DFT results

1. NbSeCl (R3m): r2SCAN+rVV10 distance to the convex hull 21 meV/atom, atomisation energy per atom 4.92 eV atom⁻¹, ρ 5.48 g/cm3